Calculated properties

Compound; Symmetry; Case; Functional; Remark; Result
amorphous In-Zn mixed oxide with a molar In-to-Zn ratio of 1:1; -; "O atom (bonded to 2 In and 2 Zn; 2.78 Å from the defect) at interstitial H (charge -1; as H on metal; nearest metals Zn at 1.6 Å, In at 1.9 Å, Zn at 2.2 Å, In at 3.2 Å and In at 3.2 Å)"; LAK on r2SCAN geometries; "such values missed their lab check; a learned potential made the glass; usually not the lowest form at this charge; the sign means little, as η is near 1"; ¹⁷O QCC (C_Q) 1.31 MHz
ordered Hf0.5Zr0.5O2; No. 7; cobalt dopant on a hafnium site, polar orthorhombic phase, Hf and Zr in alternate (001) planes, charge 0, spin 5/2, about C1 symmetry, nucleus: Zr with 7 O at 2.05 to 2.29 Å, 3.65 Å from the atom with the most spin; DD-PBE0 on HSE06 geometries; "hardly checked against measurements for such a metal; a lower, rearranged state exists; the isotropic part lacks core polarization"; b(⁹¹Zr) (axial hf coupling, A∥ = a + 2b) -0.46 MHz
Mo; Im-3m; cleavage through a sheet of Ru on Mo sites in the (100) plane, 2.52 Ru per nm² or 1 per 4 primitive cells of the plane, neutral cell, cut between atomic planes 1.58 Å apart, with Ru on the relaxed surface after cleaving; r2SCAN meta-GGA; r2SCAN probably overstates the clean faces' magnetism; "QTAIM atomic charge q(Ru) -0.74 e; shortest Ru-Mo interatomic distance 2.565 angstrom; Ru height above the topmost host atom -0.09 angstrom"
a-InGaZnO (In:Ga:Zn = 5:1:6); -; "In atom (bonded to 6 O; 2.67 Å from the defect) at interstitial H (charge +1; as a hydroxyl; nearest metals Zn at 2.4 Å, Ga at 2.5 Å, In at 2.7 Å, In at 2.7 Å and In at 3.0 Å)"; r2SCAN meta-GGA; "such values missed their lab check, which had only other elements; a learned potential made the glass; includes a lasting rearrangement of the glass"; "nuclear quadrupole interaction constant C_Q(¹¹⁵In) 95 MHz; quadrupolar asymmetry parameter ηQ 0.89"
monoclinic HfO2; -; nickel interstitial, overall spin moment 1 μB when the defect charge is +3, 0 μB when it is +2; DD-r2SCAN; such values missed their lab check; 0 K emission peak width (FWHM) for capture of a CBM electron by the +3 charge state 0.51 eV
bare AlN(11-20); -; "reaction C3H8(g) → CH(CH3)2* + H* (dissociative adsorption; CH(CH3)2 goes to the Al atom and H to the N atom) at two bonded surface atoms (bare Al and bare N), 1.07 nm² surface cell"; HSE06-D3(BJ)//r2SCAN+rVV10; r2SCAN+rVV10 missed its lab check on barriers; "Ea (from the adsorbed state) 1.50 eV; saddle-point energy relative to the reactant asymptote 0.85 eV; reverse activation barrier Ea,r 1.57 eV; overall ΔE‡ (greatest rise from any state to any that follows it) 1.50 eV"
protonolysis reaction Al(C2H5)3(g) + CH3CH2OH(g) → Al(CH3CH2O)(C2H5)2(g) + C2H6(g); -; -; transition-state theory with Eckart tunneling on PBE0-D3(BJ)//ωB97X-D3(BJ); "the same calculation in ωB97M-V missed its lab check on rates; overstated, as the saddle lies below the reactants"; "log10(k∞/cm³ molecule⁻¹ s⁻¹) at 100 °C -11.1; log10(k∞/cm³ molecule⁻¹ s⁻¹) at 200 °C -12.0; log10(k∞/cm³ molecule⁻¹ s⁻¹) at 300 °C -12.5; log10(k∞/cm³ molecule⁻¹ s⁻¹) at 400 °C -12.9"
oxygen-vacancy–fluorine complex near the interface of an amorphous HfO2 film on amorphous In2O3; -; 1.3 Å from interface 1 on the amorphous In2O3 side; HSE06 hybrid DFT; "one site in one model; a nearby site is lower; a lower state of another sort isn't counted; a lower structure may be missing; not checked against measurements"; "binding energy (positive if bound) relative to interstitial F 5.8 Å into the amorphous In2O3, Fermi level at the VBM of amorphous In2O3 1.09 eV; binding energy (positive if bound) relative to interstitial F 5.8 Å into the amorphous In2O3, Fermi level at mid-gap of amorphous In2O3 1.09 eV"
O_i close to the Si(111)–SiO2 boundary; -; depth 2.9 Å in amorphous SiO2 measured from interface 1, bonds to 1 O and 1 Si in the 0 charge state and to 2 Si in the -2 state; r2SCAN meta-GGA; "one site in one model; one charge is only metastable; includes a wider rearrangement of the stack; the same calculation in HSE06 missed its lab check"; "(0/-2) charge transition level above the Si VBM -0.34 eV; (-1/-2) charge transition level above the Si VBM -0.76 eV"
a-InGaZnO (In:Ga:Zn = 3:1:1); -; Ga atom (bonded to 5 O at 1.85 to 2.23 Å), defect-free, melt-quenched sample 7; r2SCAN meta-GGA; "such values missed their lab check; a learned potential made the glass"; "⁷¹Ga C_Q 13.5 MHz; quadrupolar asymmetry parameter ηQ 0.51"
O-deficient, Nd-doped monoclinic ZrO2 (P21/c), 6.25% of cation sites holding Nd and 1.56% of O sites empty for charge neutrality; -; Zr30Nd2O63 SQS supercell, one configuration, matched to the polar phase's (001) plane at -2% biaxial strain, own lowest-energy orientation; r2SCAN meta-GGA; not checked against measurements; ΔE vs. polar Pca21 film -17.9 meV per formula unit
gaseous SiH3I; -; name: iodosilane; G0W0@ωB97X-D3(BJ)//ωB97X-D3(BJ); -; "IE of occupied level 1, numbered from the top with degenerate levels merged 10.1 eV; IE of occupied level 2, numbered from the top with degenerate levels merged 12.0 eV; IE of occupied level 3, numbered from the top with degenerate levels merged 13.4 eV; IE of occupied level 4, numbered from the top with degenerate levels merged 18.2 eV"
GaP (110) surface, no adsorbates; -; etch step COF2(g) → COF (on 1 P) + F (on 1 Ga) (COF2 breaking its C-F bond), surface unit cell of 1.25 nm²; r2SCAN+rVV10; the saddle covers only a later part of the step; zero-point vibrational energy correction to the TS energy, with separated reactants as the zero of energy -0.02 eV
thermal atomic layer deposition of rhodium on Rh(211) with Rh(EtCp)(chd) as the precursor and H2O as the co-reactant; -; doses: 10 Pa for 2 s then 100 Pa for 10 s, with 5 s purges, chd: 1,3-cyclohexadiene; a mean-field microkinetic model on rev-vdW-DF2 (worse than guessing on published processes); "this model missed its lab check; every site acts as a step edge in the model; the precursor already loosens a ligand as it lands; the model has no sink for the precursor's carbon, so any that stays limits growth; no growth of Rh, with solid C favoured; that may be false, as this functional puts deposition too far uphill"; net Rh GPC at 100 °C 0.00 atoms/nm²
N1 V2; No. 162; molybdenum diffusing interstitially; RPBE on r2SCAN geometries; not checked against measurements; "in-plane migration barrier, (001) plane 1.19 eV; 3D migration barrier 1.54 eV; solution energy at the highest saddle point, relative to bulk Mo 7.30 eV"
4H-SiC(000-1), with one H on each top C atom, after adsorbing 2.0 HF per nm²; -; 0.98 nm² cell; HSE06//r2SCAN+rVV10; "a rebuilt layer, which a real surface needn't reach; on the hexagonally stacked one of this polytype's two terraces; r2SCAN+rVV10 missed its lab check on level shifts"; "E_VBM − E_vac for the upper half of the slab -5.51 eV; lowest unoccupied eigenvalue of the upper half of the slab, aligned to the vacuum level -2.01 eV"